Simulation summary

With harmonic transition-state theory on r2SCAN+rVV10//rev-vdW-DF2, we obtain for the reaction SiH3CH3* → CH3* + SiH3* on Si-terminated PtSi(011) (axes b < a < c) precovered with 3.8 CH2CHCH2 per nm² (in-plane cell area 1.58 nm²) (remark: the same calculation in rev-vdW-DF2 missed its lab check on clean surfaces' barriers; the barrier may be too high, as the path starts above the reactants' lowest state) a decadic logarithm of the forward rate coefficient in s⁻¹ at 200 °C of -13.5, a decadic logarithm of the forward rate coefficient in s⁻¹ at 300 °C of -9.2, a decadic logarithm of the forward rate coefficient in s⁻¹ at 400 °C of -6.2, a log10 of the reverse rate coefficient in s⁻¹ per surface site at 300 °C, for unit coverages of the reacting species of -12.5 and a log10 of the reactive sticking coefficient at 300 °C, neglecting site blocking by the layer of -21.3. Calculations on an O atom (bonded to 3 Ga at 1.81 to 1.91 Å) in amorphous In-Ga oxide (In:Ga = 1:5) (defect-free, quenched sample 5) with LAK on r2SCAN geometries (remark: such values missed their lab check; a learned potential made the glass) yield an oxygen-17 quadrupolar coupling C_Q of 5.31 MHz. With transition-state theory on HSE06-D3(BJ)//r2SCAN+rVV10 with a ωB97M-V cluster correction, we obtain for the reaction Zn-O-H* + Zr(NMe2)4 → Zn-O-Zr(NMe2)3* + HNMe2 (next cycle's ligand exchange; following O-H* + ZnMe2 → O-ZnMe* + CH4 and then O-ZnMe* + H2O → O-Zn(OH)* + CH4; the grafted Zn is bonded to one O and one OH of the surface) on α-cristobalite SiO2(101) with 4.9 single silanols per nm² (1.63 nm² cell) (remark: r2SCAN+rVV10 missed its lab check on barriers; a barrierless path may exist; the products lie above the transition state) a log10(k_f/s⁻¹) at 100 °C starting from the adsorbed pre-reaction complex of 8.3, a log10(k_f/s⁻¹) at 200 °C starting from the adsorbed pre-reaction complex of 9.3, a log10(k_f/s⁻¹) at 300 °C starting from the adsorbed pre-reaction complex of 9.9 and a log10(k_f/s⁻¹) at 400 °C starting from the adsorbed pre-reaction complex of 10.3. Calculations on thermal ALD of RuAl on Al/Ru-terminated RuAl(110) from RuCl4, then AlH3(N(CH3)3) (doses: 10 Pa for 2 s then 100 Pa for 10 s, with 5 s purges) with a mean-field microkinetic model on rev-vdW-DF2 (worse than guessing on published processes) (remark: this model missed its lab check; growth from the precursor alone may be false; some by-products' volatility is assumed; by-products leave only because the model's crowding weakens their binding; the cycles deposit an excess of the co-reactant's metal, off the film's composition, with solid C favoured; the amount may depend on the film's assumed reach; the co-reactant alone keeps depositing its own metal) yield a net growth per cycle of aluminum at a deposition temperature of 100 °C of 770000 atoms/nm², a net growth per cycle of ruthenium at a deposition temperature of 100 °C of 7.8 atoms/nm², a net growth per cycle of aluminum at a deposition temperature of 300 °C of 1.2e+07 atoms/nm² and a net growth per cycle of ruthenium at a deposition temperature of 300 °C of 21 atoms/nm². With r2SCAN, we obtain for an O atom (bonded to 3 In; 3.11 Å from the defect) at an O vacancy holding one H (charge +1; as H on metal; the missing O was bonded to 2 In and 2 Ga; nearest metals Ga at 2.1 Å, In at 2.2 Å, Ga at 2.4 Å, In at 2.9 Å and In at 3.4 Å) in indium gallium oxide (amorphous, 1 In per 1 Ga) (remark: such values missed their lab check; a learned potential made the glass; the structure isn't a minimum in HSE06) an oxygen-17 quadrupolar coupling C_Q of 4.35 MHz and an electric field gradient asymmetry parameter of 0.73. With HSE06, we obtain for a gallium–vacancy defect pair (GaGe–VO) in rutile germanium(IV) oxide (charge 0, spin 1/2, about Cs symmetry, nucleus: O with 2 Ge at 1.86 to 1.88 Å and 1 Ga at 1.89 Å, 1.86 Å from the atom with the most spin) (remark: this charge is never the stable one) a l = 1 component of the spin population in the atom's PAW sphere of 0.054 electrons. With r2SCAN, we obtain for Ni substituting for Si at the coincidence interface of C54 TiSi2(001) with Si-terminated 3C-SiC(111) (most stable site, one solute atom per 0.59 nm², matched at 3:7 surface cells, rotated by 10.7°, SiC strained by 1.6% and 1%, with a the shortest axis and c the longest) (remark: an idealized interface, with no sites tried inside the SiC) a shortest Ni-Si distance from the solute of 2.30 Å, a shortest Ni-Ti distance from the solute of 2.56 Å, a Bader charge of the Ni solute of -0.53 e, a Hirshfeld-partitioned magnetic moment of solute Ni of 0.00 Bohr magnetons and a Voronoi cell volume of the Ni solute of 14.0 Å3. Calculations on a vacancy–hydrogen defect pair (V_{B}–Hᵢ) in cubic boron nitride (charge +1, spin 3/2, about C3v symmetry, nucleus: N with 1 H at 1.03 Å and 3 B at 1.56 Å, 2.78 Å from the atom with the most spin) with PBEsol on HSE06 geometries (remark: a state with opposed spins is lower; not HSE06's ground state; not a gapped ground state in this method) yield an isotropic ¹⁴N hfcc of -0.69 MHz, a ¹⁴N anisotropic hyperfine constant b (A∥ = a + 2b) of 0.54 MHz, a ¹⁴N NQCC of 0.61 MHz and an integrated spin magnetization in the atom's Voronoi volume of 0.035 electrons.